DFT results

1. Ni2Te (C2/m, no. 12): r2SCAN meta-GGA formation energy -0.11 eV per atom